Relaxed structures from a DFT study of NH adsorbed on Mo(321) precovered with 14.4 NH per nm²

They can include metastable forms and reference structures, such as a clean host or a free molecule. Learned potentials proposed many of the starting structures, and made any amorphous part.

A slab (H17Mo66N17), relaxed in rev-vdW-DF2 with the first 30 atoms held:
100
Lattice="9.9571 0 0 -1.9914 11.1768 0 0 0 25" pbc="T T F"
Mo 0 0 6
Mo 7.966 1.863 6
Mo 5.974 3.726 6
Mo 3.983 5.588 6
Mo 1.991 7.451 6
Mo 0 9.314 6
Mo 2.987 0.532 6.841
Mo 0.996 2.395 6.841
Mo 8.961 4.258 6.841
Mo 6.97 6.121 6.841
Mo 4.978 7.983 6.841
Mo 2.987 9.846 6.841
Mo 5.974 1.065 7.683
Mo 3.983 2.927 7.683
Mo 1.991 4.79 7.683
Mo 0 6.653 7.683
Mo 7.966 8.516 7.683
Mo 5.974 10.379 7.683
Mo 8.961 1.597 8.525
Mo 6.97 3.46 8.525
Mo 4.978 5.322 8.525
Mo 2.987 7.185 8.525
Mo 0.996 9.048 8.525
Mo -0.996 10.911 8.525
Mo 3.983 0.266 9.366
Mo 1.991 2.129 9.366
Mo 0 3.992 9.366
Mo 7.966 5.854 9.366
Mo 5.974 7.717 9.366
Mo 3.983 9.58 9.366
Mo 6.949 0.815 10.189
Mo 4.957 2.674 10.188
Mo 2.968 4.542 10.187
Mo 0.983 6.409 10.179
Mo -1.014 8.273 10.182
Mo 6.952 10.129 10.189
Mo -0.013 1.338 11.048
Mo 7.955 3.189 11.041
Mo 5.962 5.052 11.038
Mo 3.985 6.916 11.043
Mo 1.985 8.781 11.043
Mo -0.012 10.647 11.05
Mo 4.973 0.032 11.918
Mo 2.99 1.899 11.916
Mo 0.998 3.771 11.913
Mo -0.989 5.625 11.875
Mo 6.975 7.48 11.904
Mo 4.972 9.352 11.919
Mo 8.039 0.486 12.805
Mo 6.05 2.345 12.806
Mo 4.055 4.208 12.809
Mo 2.079 6.082 12.785
Mo 0.095 7.958 12.778
Mo 8.04 9.819 12.785
Mo 0.97 1.197 13.62
Mo 8.93 3.075 13.621
Mo 6.935 4.888 13.599
Mo 4.959 6.763 13.617
Mo 2.977 8.627 13.613
Mo 0.968 10.484 13.616
N 7.353 1.719 14.27
N 5.348 3.573 14.274
N 3.353 5.44 14.272
N 1.289 7.218 14.276
N -0.707 9.094 14.276
N 7.349 11.037 14.265
Mo 7.72 7.431 14.448
Mo -0.228 5.584 14.484
Mo 3.743 1.85 14.616
Mo 1.756 3.737 14.618
Mo 5.74 9.306 14.617
Mo 3.739 11.165 14.625
N 2.262 0.521 15.09
N 0.276 2.414 15.096
N 8.249 4.311 15.099
N 6.287 6.119 15.077
N 4.276 7.97 15.099
N 2.268 9.825 15.088
H 7.305 1.746 15.298
H 5.307 3.621 15.301
H 3.308 5.506 15.299
H 1.409 7.349 15.289
H -0.722 9.256 15.292
H 7.307 11.059 15.293
N 7.046 8.566 15.948
N 4.958 1.172 16.011
N 2.956 3.049 15.994
N 0.9 4.987 15.993
N 4.975 10.475 16.004
H 2.027 0.322 16.07
H 0.026 2.189 16.067
H 8.01 4.088 16.073
H 6.056 5.94 16.061
H 4.023 7.763 16.072
H 2.033 9.623 16.067
H 0.546 4.657 16.9
H 6.811 8.307 16.913
H 4.969 1.205 17.036
H 2.959 3.089 17.018
H 4.979 10.484 17.03

A slab (H17Mo66N17), relaxed in rev-vdW-DF2 with the first 30 atoms held:
100
Lattice="9.9571 0 0 -1.9914 11.1768 0 0 0 25" pbc="T T F"
Mo 0 0 6
Mo 7.966 1.863 6
Mo 5.974 3.726 6
Mo 3.983 5.588 6
Mo 1.991 7.451 6
Mo 0 9.314 6
Mo 2.987 0.532 6.841
Mo 0.996 2.395 6.841
Mo 8.961 4.258 6.841
Mo 6.97 6.121 6.841
Mo 4.978 7.983 6.841
Mo 2.987 9.846 6.841
Mo 5.974 1.065 7.683
Mo 3.983 2.927 7.683
Mo 1.991 4.79 7.683
Mo 0 6.653 7.683
Mo 7.966 8.516 7.683
Mo 5.974 10.379 7.683
Mo 8.961 1.597 8.525
Mo 6.97 3.46 8.525
Mo 4.978 5.322 8.525
Mo 2.987 7.185 8.525
Mo 0.996 9.048 8.525
Mo -0.996 10.911 8.525
Mo 3.983 0.266 9.366
Mo 1.991 2.129 9.366
Mo 0 3.992 9.366
Mo 7.966 5.854 9.366
Mo 5.974 7.717 9.366
Mo 3.983 9.58 9.366
Mo 6.952 0.814 10.188
Mo 4.958 2.677 10.188
Mo 2.965 4.537 10.188
Mo 0.976 6.404 10.186
Mo -1.009 8.271 10.179
Mo 6.952 10.135 10.182
Mo -0.012 1.333 11.05
Mo 7.953 3.201 11.048
Mo 5.964 5.051 11.041
Mo 3.97 6.914 11.038
Mo 1.993 8.778 11.043
Mo -0.007 10.644 11.043
Mo 4.972 0.038 11.919
Mo 2.981 1.894 11.917
Mo 0.998 3.762 11.915
Mo -0.994 5.633 11.913
Mo 6.976 7.487 11.876
Mo 4.983 9.343 11.903
Mo 8.04 0.504 12.785
Mo 6.048 2.348 12.804
Mo 4.058 4.207 12.806
Mo 2.064 6.071 12.808
Mo 0.086 7.944 12.785
Mo 8.061 9.821 12.777
Mo 0.968 1.169 13.616
Mo 8.935 3.059 13.62
Mo 6.938 4.938 13.621
Mo 4.943 6.75 13.598
Mo 2.967 8.625 13.617
Mo 0.985 10.489 13.613
N 7.349 1.723 14.264
N 5.362 3.581 14.269
N 3.355 5.434 14.274
N 1.361 7.303 14.272
N -0.701 9.08 14.275
N 7.257 10.954 14.276
Mo 5.728 9.293 14.447
Mo 7.737 7.447 14.484
Mo 3.739 1.851 14.623
Mo 1.75 3.712 14.616
Mo -0.238 5.6 14.618
Mo 3.748 11.168 14.617
N 2.267 0.511 15.087
N 0.27 2.382 15.09
N 8.241 4.275 15.096
N 6.257 6.173 15.099
N 4.295 7.981 15.077
N 2.283 9.832 15.098
H 7.307 1.745 15.293
H 5.313 3.607 15.297
H 3.315 5.484 15.301
H 1.314 7.369 15.298
H -0.582 9.209 15.288
H 7.244 11.121 15.291
N 5.053 10.428 15.947
N 4.974 1.16 16.004
N 2.965 3.034 16.01
N 0.963 4.911 15.994
N -1.094 6.849 15.995
H 2.032 0.309 16.067
H 0.035 2.185 16.07
H 7.99 4.051 16.067
H 6.019 5.948 16.072
H 4.065 7.802 16.061
H 2.031 9.627 16.072
H 8.51 6.517 16.901
H 4.822 10.173 16.914
H 4.974 1.168 17.03
H 2.975 3.065 17.035
H 0.97 4.954 17.018

A slab (H17Mo66N17), relaxed in rev-vdW-DF2 with the first 30 atoms held:
100
Lattice="9.9571 0 0 -1.9914 11.1768 0 0 0 25" pbc="T T F"
Mo 0 0 6
Mo 7.966 1.863 6
Mo 5.974 3.726 6
Mo 3.983 5.588 6
Mo 1.991 7.451 6
Mo 0 9.314 6
Mo 2.987 0.532 6.841
Mo 0.996 2.395 6.841
Mo 8.961 4.258 6.841
Mo 6.97 6.121 6.841
Mo 4.978 7.983 6.841
Mo 2.987 9.846 6.841
Mo 5.974 1.065 7.683
Mo 3.983 2.927 7.683
Mo 1.991 4.79 7.683
Mo 0 6.653 7.683
Mo 7.966 8.516 7.683
Mo 5.974 10.379 7.683
Mo 8.961 1.597 8.525
Mo 6.97 3.46 8.525
Mo 4.978 5.322 8.525
Mo 2.987 7.185 8.525
Mo 0.996 9.048 8.525
Mo -0.996 10.911 8.525
Mo 3.983 0.266 9.366
Mo 1.991 2.129 9.366
Mo 0 3.992 9.366
Mo 7.966 5.854 9.366
Mo 5.974 7.717 9.366
Mo 3.983 9.58 9.366
Mo 6.954 0.81 10.171
Mo 4.973 2.672 10.212
Mo 2.974 4.543 10.186
Mo 0.977 6.402 10.19
Mo -1.019 8.272 10.189
Mo 6.946 10.136 10.198
Mo -0.02 1.328 11.035
Mo 7.958 3.207 11.029
Mo 5.969 5.071 11.04
Mo 3.981 6.924 11.041
Mo 1.979 8.787 11.047
Mo -0.015 10.642 11.04
Mo 4.963 0.029 11.916
Mo 2.974 1.894 11.898
Mo 0.996 3.757 11.911
Mo -0.989 5.636 11.902
Mo 6.977 7.489 11.912
Mo 4.982 9.371 11.908
Mo 6.048 2.297 12.724
Mo 7.977 0.569 12.787
Mo 4.059 4.201 12.789
Mo 2.084 6.073 12.797
Mo 0.062 7.941 12.801
Mo 8.023 9.833 12.806
Mo 0.976 1.169 13.603
Mo 9.007 3.047 13.553
Mo 6.956 4.826 13.592
Mo 4.978 6.776 13.601
Mo 2.973 8.616 13.593
Mo 0.961 10.49 13.601
N 5.379 3.511 14.24
N 3.393 5.444 14.257
N 1.368 7.298 14.257
N -0.641 9.173 14.263
N 7.27 11.073 14.27
Mo 3.767 1.85 14.576
Mo 1.79 3.725 14.632
Mo -0.23 5.567 14.619
Mo 7.727 7.427 14.612
Mo 5.767 9.333 14.577
Mo 3.734 11.166 14.692
N 2.289 0.529 15.082
N 0.3 2.4 15.06
N 8.269 4.189 15.055
N 6.265 6.073 15.061
N 4.288 7.991 15.071
N 2.254 9.816 15.061
H 5.327 3.578 15.266
H 3.349 5.483 15.284
H 1.332 7.345 15.285
H -0.69 9.224 15.29
H 7.296 11.145 15.295
N 5.027 1.199 16.008
H 0.007 2.226 16.027
N 3.008 3.044 15.993
H 8.046 3.93 16.022
N 0.996 4.9 16.01
H 6.022 5.871 16.038
N -1.014 6.741 16
H 4.055 7.784 16.05
N 6.967 8.626 15.982
H 2.025 9.615 16.04
N 5.009 10.569 15.993
H 2.043 0.338 16.06
H 5.084 1.354 17.02
H 3.039 3.055 17.018
H 1.007 4.942 17.035
H -1.001 6.765 17.026
H 6.957 8.652 17.007
H 5.181 10.711 16.994

A slab (H17Mo66N17), relaxed in rev-vdW-DF2 with the first 30 atoms held:
100
Lattice="9.9571 0 0 -1.9914 11.1768 0 0 0 25" pbc="T T F"
Mo 0 0 6
Mo 7.966 1.863 6
Mo 5.974 3.726 6
Mo 3.983 5.588 6
Mo 1.991 7.451 6
Mo 0 9.314 6
Mo 2.987 0.532 6.841
Mo 0.996 2.395 6.841
Mo 8.961 4.258 6.841
Mo 6.97 6.121 6.841
Mo 4.978 7.983 6.841
Mo 2.987 9.846 6.841
Mo 5.974 1.065 7.683
Mo 3.983 2.927 7.683
Mo 1.991 4.79 7.683
Mo 0 6.653 7.683
Mo 7.966 8.516 7.683
Mo 5.974 10.379 7.683
Mo 8.961 1.597 8.525
Mo 6.97 3.46 8.525
Mo 4.978 5.322 8.525
Mo 2.987 7.185 8.525
Mo 0.996 9.048 8.525
Mo -0.996 10.911 8.525
Mo 3.983 0.266 9.366
Mo 1.991 2.129 9.366
Mo 0 3.992 9.366
Mo 7.966 5.854 9.366
Mo 5.974 7.717 9.366
Mo 3.983 9.58 9.366
Mo 6.957 0.82 10.179
Mo 4.961 2.684 10.182
Mo 2.969 4.54 10.189
Mo 0.975 6.403 10.189
Mo -1.017 8.263 10.188
Mo 6.951 10.13 10.186
Mo 0.002 1.328 11.043
Mo 7.959 3.193 11.043
Mo 3.971 6.927 11.048
Mo 1.981 8.777 11.041
Mo -0.012 10.64 11.038
Mo 5.963 5.059 11.05
Mo 4.985 0.037 11.876
Mo 2.992 1.892 11.904
Mo 0.99 3.764 11.92
Mo -1.001 5.62 11.917
Mo 6.973 7.488 11.915
Mo 4.981 9.359 11.913
Mo 8.053 0.493 12.785
Mo 6.07 2.37 12.777
Mo 4.058 4.231 12.785
Mo 2.066 6.075 12.804
Mo 0.076 7.934 12.806
Mo 8.039 9.797 12.808
Mo 0.976 1.175 13.617
Mo 8.951 3.039 13.613
Mo 6.942 4.896 13.616
Mo 4.953 6.786 13.62
Mo 2.955 8.664 13.621
Mo 0.961 10.477 13.599
N 7.266 1.631 14.275
N 5.267 3.504 14.276
N 3.367 5.45 14.264
N 1.379 7.308 14.27
N -0.627 9.161 14.274
N 7.336 11.03 14.272
Mo 3.738 1.843 14.447
Mo 3.755 11.174 14.485
Mo 1.758 3.718 14.617
Mo -0.243 5.577 14.624
Mo 7.726 7.439 14.616
Mo 5.737 9.326 14.619
N 2.304 0.531 15.077
N 0.293 2.382 15.098
N 8.242 4.238 15.088
N 6.245 6.109 15.09
N 4.259 8.002 15.097
N 2.275 9.9 15.099
H 7.384 1.758 15.289
H 5.254 3.67 15.292
H 3.325 5.471 15.293
H 1.331 7.334 15.298
H -0.668 9.211 15.301
H 7.289 11.095 15.298
N 3.062 2.978 15.947
N 0.992 4.887 16.004
N -1.017 6.761 16.01
N 6.938 8.638 15.994
N 4.881 10.576 15.995
H 2.075 0.352 16.061
H 0.04 2.177 16.072
H 8.006 4.035 16.067
H 6.01 5.911 16.07
H 4.008 7.778 16.067
H 2.037 9.675 16.073
H 2.833 2.724 16.915
H 4.528 10.245 16.902
H 0.992 4.894 17.03
H -1.008 6.791 17.035
H 6.945 8.68 17.018

A slab (H17Mo66N17), relaxed in rev-vdW-DF2 with the first 30 atoms held:
100
Lattice="9.9571 0 0 -1.9914 11.1768 0 0 0 25" pbc="T T F"
Mo 0 0 6
Mo 7.966 1.863 6
Mo 5.974 3.726 6
Mo 3.983 5.588 6
Mo 1.991 7.451 6
Mo 0 9.314 6
Mo 2.987 0.532 6.841
Mo 0.996 2.395 6.841
Mo 8.961 4.258 6.841
Mo 6.97 6.121 6.841
Mo 4.978 7.983 6.841
Mo 2.987 9.846 6.841
Mo 5.974 1.065 7.683
Mo 3.983 2.927 7.683
Mo 1.991 4.79 7.683
Mo 0 6.653 7.683
Mo 7.966 8.516 7.683
Mo 5.974 10.379 7.683
Mo 8.961 1.597 8.525
Mo 6.97 3.46 8.525
Mo 4.978 5.322 8.525
Mo 2.987 7.185 8.525
Mo 0.996 9.048 8.525
Mo -0.996 10.911 8.525
Mo 3.983 0.266 9.366
Mo 1.991 2.129 9.366
Mo 0 3.992 9.366
Mo 7.966 5.854 9.366
Mo 5.974 7.717 9.366
Mo 3.983 9.58 9.366
Mo 6.952 0.815 10.189
Mo 4.958 2.677 10.189
Mo 2.966 4.537 10.188
Mo 0.977 6.404 10.186
Mo -1.009 8.271 10.179
Mo 6.952 10.135 10.182
Mo 7.953 3.201 11.048
Mo 5.964 5.052 11.041
Mo 3.971 6.915 11.038
Mo 1.994 8.779 11.043
Mo -0.006 10.644 11.043
Mo -0.012 1.333 11.05
Mo 4.972 0.038 11.919
Mo 2.982 1.895 11.918
Mo 0.999 3.762 11.916
Mo -0.993 5.633 11.913
Mo 6.977 7.488 11.875
Mo 4.983 9.343 11.904
Mo 8.041 0.505 12.785
Mo 6.048 2.349 12.805
Mo 4.059 4.208 12.806
Mo 2.065 6.071 12.808
Mo 0.088 7.944 12.785
Mo 8.061 9.821 12.777
Mo 0.969 1.17 13.616
Mo 8.936 3.06 13.62
Mo 6.939 4.938 13.621
Mo 4.944 6.751 13.599
Mo 2.968 8.625 13.617
Mo 0.987 10.49 13.613
N 7.35 1.723 14.265
N 5.362 3.582 14.27
N 3.357 5.435 14.273
N 1.362 7.303 14.272
N -0.7 9.082 14.275
N 7.26 10.957 14.276
Mo 5.728 9.294 14.448
Mo 7.738 7.447 14.483
Mo 3.74 1.852 14.624
Mo 1.752 3.713 14.616
Mo -0.235 5.6 14.617
Mo 3.749 11.169 14.617
N 2.268 0.511 15.088
N 0.271 2.383 15.09
N 8.242 4.277 15.097
N 6.259 6.174 15.099
N 4.296 7.981 15.077
N 2.285 9.833 15.099
H 7.308 1.743 15.294
H 5.313 3.609 15.298
H 3.317 5.484 15.3
H 1.317 7.368 15.299
H -0.582 9.21 15.288
H 7.246 11.12 15.292
N 5.055 10.428 15.948
N 4.976 1.161 16.004
N 2.967 3.035 16.011
N 0.965 4.912 15.994
N -1.091 6.851 15.992
H 2.035 0.308 16.067
H 0.036 2.185 16.07
H 7.992 4.052 16.067
H 6.02 5.951 16.073
H 4.066 7.803 16.061
H 2.031 9.627 16.072
H 8.513 6.52 16.898
H 4.819 10.169 16.913
H 4.98 1.17 17.03
H 2.978 3.067 17.036
H 0.967 4.952 17.018

A slab (H16Mo66N16), relaxed in rev-vdW-DF2 with the first 30 atoms held:
98
Lattice="9.9571 0 0 -1.9914 11.1768 0 0 0 25" pbc="T T F"
Mo 0 0 6
Mo 7.966 1.863 6
Mo 5.974 3.726 6
Mo 3.983 5.588 6
Mo 1.991 7.451 6
Mo 0 9.314 6
Mo 2.987 0.532 6.841
Mo 0.996 2.395 6.841
Mo 8.961 4.258 6.841
Mo 6.97 6.121 6.841
Mo 4.978 7.983 6.841
Mo 2.987 9.846 6.841
Mo 5.974 1.065 7.683
Mo 3.983 2.927 7.683
Mo 1.991 4.79 7.683
Mo 0 6.653 7.683
Mo 7.966 8.516 7.683
Mo 5.974 10.379 7.683
Mo 8.961 1.597 8.525
Mo 6.97 3.46 8.525
Mo 4.978 5.322 8.525
Mo 2.987 7.185 8.525
Mo 0.996 9.048 8.525
Mo -0.996 10.911 8.525
Mo 3.983 0.266 9.366
Mo 1.991 2.129 9.366
Mo 0 3.992 9.366
Mo 7.966 5.854 9.366
Mo 5.974 7.717 9.366
Mo 3.983 9.58 9.366
Mo 6.957 0.816 10.182
Mo 4.96 2.677 10.185
Mo 2.971 4.538 10.188
Mo 0.983 6.405 10.183
Mo -1.014 8.265 10.185
Mo 6.954 10.126 10.188
Mo 0 1.331 11.049
Mo 7.961 3.186 11.042
Mo 5.96 5.051 11.046
Mo 3.983 6.919 11.049
Mo 1.987 8.774 11.043
Mo -0.014 10.639 11.046
Mo 4.979 0.028 11.887
Mo 2.991 1.887 11.909
Mo 0.991 3.767 11.93
Mo -0.996 5.616 11.887
Mo 6.974 7.475 11.91
Mo 4.974 9.356 11.93
Mo 8.049 0.487 12.795
Mo 6.071 2.364 12.784
Mo 4.053 4.219 12.797
Mo 2.075 6.076 12.795
Mo 0.097 7.952 12.784
Mo 8.036 9.808 12.797
Mo 0.973 1.186 13.634
Mo 8.945 3.066 13.631
Mo 6.926 4.865 13.613
Mo 4.956 6.774 13.634
Mo 2.971 8.655 13.631
Mo 0.952 10.453 13.613
N 7.254 1.612 14.289
N 5.266 3.496 14.289
N 3.353 5.439 14.276
N 1.28 7.201 14.289
N -0.707 9.085 14.289
N 7.337 11.028 14.276
Mo 3.741 1.829 14.442
Mo 7.724 7.417 14.443
Mo -0.237 5.583 14.494
Mo 3.746 11.171 14.494
Mo 1.755 3.729 14.621
Mo 5.737 9.318 14.621
N 2.3 0.522 15.084
N 0.289 2.401 15.119
N 8.246 4.291 15.108
N 6.282 6.11 15.084
N 4.272 7.989 15.119
N 2.272 9.88 15.108
H 7.396 1.76 15.296
H 5.25 3.657 15.306
H 3.315 5.486 15.305
H 1.421 7.348 15.297
H -0.723 9.245 15.306
H 7.299 11.073 15.305
N 3.041 2.98 15.93
N 7.024 8.569 15.929
N 0.913 4.961 15.992
N 4.896 10.549 15.993
H 2.083 0.362 16.074
H 0.027 2.177 16.087
H 8.017 4.075 16.086
H 6.065 5.95 16.075
H 4.011 7.765 16.087
H 2.042 9.664 16.085
H 2.834 2.754 16.909
H 0.549 4.631 16.895
H 6.821 8.345 16.91
H 4.53 10.219 16.895
